Calculated properties

According to r2SCAN with HSE06 band edges, Sn_Si in Si2ON2 (disilicon dinitride oxide) in Cmc21 (growth conditions most conducive to defect formation) has a formation energy in the +1 charge state with the Fermi level at the valence band maximum of 2.63 eV, a formation energy in the 0 charge state with the Fermi level at the valence band maximum of 3.05 eV, a formation energy in the -1 charge state with the Fermi level at the valence band maximum of 8.05 eV, a formation energy in the -2 charge state with the Fermi level at the valence band maximum of 12.52 eV, a formation energy in the -3 charge state with the Fermi level at the valence band maximum of 19.25 eV and a formation energy in the -4 charge state with the Fermi level at the valence band maximum of 25.93 eV.
According to r2SCAN with HSE06 band edges, Cr_i in diamond (carbon) (growth conditions most conducive to defect formation) has a formation energy in the +2 charge state with the Fermi level at the valence band maximum of 13.48 eV, a formation energy in the +1 charge state with the Fermi level at the valence band maximum of 14.09 eV, a formation energy in the 0 charge state with the Fermi level at the valence band maximum of 15.42 eV, a formation energy in the -1 charge state with the Fermi level at the valence band maximum of 19.22 eV and a formation energy in the -2 charge state with the Fermi level at the valence band maximum of 24.47 eV.
According to r2SCAN with HSE06 band edges, Tb_Y in Y2MoO3(SeO3)3 in P-1 (Wyckoff 2i, x = 0.27, y = 0.36, z = 0.49, growth conditions giving the defect its lowest formation energy) (remark: Its formation energy is below zero at every Fermi level, so either the crystal takes up this defect in bulk, or a competing phase that would limit it isn't listed) has a formation energy in the 0 charge state with the Fermi level at the valence band maximum of -0.16 eV.
At the r2SCAN with HSE06 band edges level, Li_i in ZnSeO3 (zinc selenite) in Pnma (growth conditions most conducive to defect formation) (remark: further charges may be stable) shows a formation energy in the +1 charge state with the Fermi level at the valence band maximum of 0.09 eV.
At the r2SCAN with HSE06 band edges level, F_O in Sr(OH)2 (strontium dihydroxide) in Pnma (4c site (0.39, 0.25, 0.35), most favorable growth conditions for this defect) shows a formation energy in the +1 charge state with the Fermi level at the valence band maximum of -2.27 eV and a formation energy in the -1 charge state with the Fermi level at the valence band maximum of 5.93 eV.
At the r2SCAN with HSE06 band edges level, N on O's site in beta-Mg2P2O7 in C2/m (site 2c at 0 0 0.5, in the growth that favours it most) (remark: further charges may be stable) shows a formation energy in the 0 charge state with the Fermi level at the valence band maximum of 2.01 eV and a formation energy in the -1 charge state with the Fermi level at the valence band maximum of 4.54 eV.
According to r2SCAN+rVV10 with HSE06 band edges, Br_Se in AgBiP2Se6 in R-3 (Wyckoff site 18f, x = 0.0, y = 0.37, z = 0.63, optimal growth conditions for forming this defect) has a formation energy in the +1 charge state with the Fermi level at the valence band maximum of 0.37 eV and a formation energy in the -1 charge state with the Fermi level at the valence band maximum of 2.14 eV.
According to r2SCAN with HSE06 band edges, Pm_Hg in Cu2HgSiTeS3 in Cm (growth conditions most conducive to defect formation) has a formation energy in the +1 charge state with the Fermi level at the valence band maximum of -0.14 eV and a formation energy in the -1 charge state with the Fermi level at the valence band maximum of 2.04 eV.
At the r2SCAN with HSE06 band edges level, Li_Zn in melilite-type distrontium zinc disilicate (growth conditions most conducive to defect formation) (remark: further charges may be stable) shows a formation energy in the 0 charge state with the Fermi level at the valence band maximum of 1.54 eV and a formation energy in the -1 charge state with the Fermi level at the valence band maximum of 2.97 eV.
At the r2SCAN+rVV10 with HSE06 band edges level, a vanadium-on-Cu substitution in La3Cu3Bi4 in I-43d (growth conditions most conducive to defect formation) (remark: further charges may be stable) shows a formation energy in the 0 charge state with the Fermi level at the valence band maximum of 1.67 eV, a formation energy in the -1 charge state with the Fermi level at the valence band maximum of 1.84 eV and a formation energy in the -2 charge state with the Fermi level at the valence band maximum of 2.87 eV.
According to r2SCAN with HSE06 band edges, Mo_Zn in tetragonal Sr2ZnMoO6 (growth conditions most conducive to defect formation) (remark: further charges may be stable) has a formation energy in the +4 charge state with the Fermi level at the valence band maximum of -12.74 eV, a formation energy in the +2 charge state with the Fermi level at the valence band maximum of -6.05 eV and a formation energy in the +1 charge state with the Fermi level at the valence band maximum of -2.85 eV.
According to r2SCAN with HSE06 band edges, Cl_O in tetragonal perovskite strontium tin oxide (Wyckoff position 4a at (0, 0, 0.25), chemical potentials most favourable to the defect) has a formation energy in the +1 charge state with the Fermi level at the valence band maximum of -0.23 eV and a formation energy in the 0 charge state with the Fermi level at the valence band maximum of 3.23 eV.